First-principles data

Crystal, Symmetry, Case, Functional, Principal ¹³C hyperfine value (smallest in size) [MHz], Principal ¹³C hyperfine value (middle in size) [MHz], Principal ¹³C hyperfine value (largest in size) [MHz], Core-polarization part of the isotropic ¹³C hyperfine coupling [MHz]
C, Fd-3m, "Al on C's site next to O on C's site, charge -2, spin 1/2, about C1 symmetry, nucleus: C with 1 O at 1.29 Å and 3 C at 1.50 to 1.53 Å, 3.0 Å from the atom with the most spin", HSE, 22.2, 22.6, 35.8, -3.33
4H-carborundum, -, "Si–Ga complex (Si_C–Ga_Si), 4H polytype, charge 0, spin 1/2, on the hexagonal site of Si and the quasi-cubic site of C, about Cs symmetry, nucleus: C with 4 Si at 1.87 to 1.89 Å, 3.1 Å from the atom with the most spin", HSE, 5.26, 5.48, 13.8, -2.91